zinc-blende HgTe, +1.5% (110) biaxial strain by r2SCAN meta-GGA → lowest zone-center optical phonon frequency (negative if imaginary) 94.22 1/cm
ZnSnP2 (R3m) by PET-MAD-S 1.6 (machine-learned potential) → lowest zone-center optical phonon frequency (negative if imaginary) 59.72 1/cm
HfTaSi2CGe3 (Cm) by DFT (PBEsol) → lowest zone-center optical phonon frequency (negative if imaginary) 67.47 1/cm
CsBi2F7 (Cmmm), at 5 GPa by DFT (PBEsol) → lowest zone-center optical phonon frequency (negative if imaginary) -103.4 1/cm, relative permittivity ε_r (electronic contribution, averaged over directions) 3.019, directionally averaged long-wavelength refractive index 1.738